Simulation summary

compound  space group  theory  energy of formation [eV/atom]
SrNi2B2C  I4/mmm  r²SCAN  -0.27